formula; symmetry; case; functional; result
(100)-oriented Ga4Se3 surface; Pnnm; -; r2SCAN+rVV10; γ_surf 0.36 J m⁻²
Pd5Cd5Sb; I4mm; -; r2SCAN+rVV10; net spin moment 0.00 Bohr magnetons per atom
X2-Sc2SiO5; -; -; HSE06; largest principal value of the lattice thermal conductivity tensor at 300 K (HSE06, phonon BTE) 3.49 W/mK
PoTe3O12; R-3; -; r2SCAN; incompressibility 99 GPa
Sc3AlN2; P63/mmc; -; r2SCAN; ΔH_f -1.57 eV atom⁻¹
Sc6Fe16Ga7Ge; Fm-3m; -; r2SCAN; "calculated density 6.44 g/cm³; formation energy ΔE_cp relative to the most competing phases 109 meV per atom; cohesive energy per atom 4.31 eV atom⁻¹; D(E_F) 0.51 per eV per atom"
pyrochlore Y2Ir2O7; -; double counting: following, bands: r2scan, kelvin: 600; r2SCAN+DMFT at 600 K; "relative change in resistivity for a tenfold reduction in the assumed scattering rate 43 %; paramagnetic DMFT electronic thermal conductivity at 600 K 2.7 W/mK"
SmNi2B2C; I4/mmm; -; r2SCAN; "modulus of elasticity in shear 79 GPa; Young's modulus E 208 GPa"